DFT results

We ran DFT (r2SCAN) on LaSc2Ge3 in C2/c and found that its crystallographic density D_x is 5.39 g cm⁻³, its formation energy ΔE_cp relative to the most competing phases is 180 meV/atom, its energy of cohesion is 4.68 eV atom⁻¹ and its total density of states (TDOS) at E_F is 0.56 per eV per atom. We ran DFT (r2SCAN) on Li3NbO4 in I-43m and found that its E_f is -2.63 eV atom⁻¹. We ran r²SCAN+rVV10 on aluminum telluride (Al2Te3) in C2/m and found that its net spin moment is 0.00 μB/atom. When AlRuO4 in I41md is calculated with r²SCAN+U, the calculated band gap is 1.06 eV. When NiSc3O6 in P1 is calculated with r²SCAN+U (remark: the magnetic order is undecided), the highest magnetic moment on any atom is 1.69 μ_B, the J_s is 0.10 T and the energy of the lowest non-ferromagnetic order relative to the ferromagnetic state is 0.0 meV per magnetic atom. When Sc3TiW6Si8 in P2_1 is calculated with DFT (PBEsol), the E_f is -0.62 eV atom⁻¹. We ran DFT (r2SCAN) on CuMgOF2 in P1 and found that its crystallographic density D_x is 4.31 g cm⁻³, its formation energy ΔE_cp relative to the most competing phases is 38 meV/atom and its energy of cohesion is 4.61 eV atom⁻¹. We ran HSE06+D3 on NiZrSe5 in Pmn2_1 and found that its volume is 20.9 Å3/atom. When Li2RuNbO6 in R3 is calculated with DFT (r2SCAN), the highest magnetic moment on any atom is 1.44 μ_B, the J_s is 0.00 T and the energy of the lowest non-ferromagnetic order relative to the ferromagnetic state is -48 meV per magnetic atom. We ran DFT (r2SCAN) on Ca2Ru2O7 in Ima2 and found that its volume is 12.1 Å3/atom. We ran r²SCAN+U on CoMnF6 in P2/c and found that its highest magnetic moment on any atom is 3.26 μ_B, its J_s is 0.00 T and its energy of the lowest non-ferromagnetic order relative to the ferromagnetic state is -93 meV per magnetic atom. When Mg2GeSiO6 in I2_12_12_1 (non-spin-polarized) is calculated with r²SCAN+U+rVV10, the E_f is -2.76 eV atom⁻¹. When V2FeIr in Ama2 is calculated with DFT (r2SCAN), the E_f is -0.37 eV atom⁻¹. When CaGd2O4 in Fd-3m is calculated with hybrid DFT (HSE06), the calculated band gap is 5.36 eV. When the (120) facet of FeAsTe in P2_12_12 (non-spin-polarized) is calculated with DFT (r2SCAN), the surface energy γ is 1.01 J/m2. We ran DFT (r2SCAN) on HfZr3C2 in P-3m1 and found that its E_f is -0.70 eV atom⁻¹. When LiCuZnCrO4 in P2/m is calculated with r²SCAN+U, the crystallographic density D_x is 5.55 g cm⁻³ and the formation energy ΔE_cp relative to the most competing phases is 69 meV/atom. We ran DFT (r2SCAN) on Be5CN2 in R-3m and found that its net spin moment is 0.00 μB/atom. When the (010) facet of CsHgBi in Cmcm is calculated with DFT (r2SCAN), the surface energy γ is 0.16 J/m2. We ran DFT (r2SCAN) on InGe in Fm-3m and found that its crystallographic density D_x is 6.71 g cm⁻³, its formation energy ΔE_cp relative to the most competing phases is 211 meV/atom, its energy of cohesion is 2.93 eV atom⁻¹ and its total density of states (TDOS) at E_F is 0.48 per eV per atom. We ran DFT (r2SCAN) on the (100) facet of iron mononitride (FeN) in P4_2/mnm and found that its valence band maximum below the vacuum level is 4.37 eV. When Lu3O4 in P-1 is calculated with DFT (r2SCAN), the E_f is -3.63 eV atom⁻¹. When the (111) facet of TiW7 in P4/mmm is calculated with DFT (r2SCAN), the surface energy γ is 3.81 J/m2. When LiMg2V3Fe2Ir4 in P-3m1 is calculated with DFT (r2SCAN), the net spin moment is 0.00 μB/atom.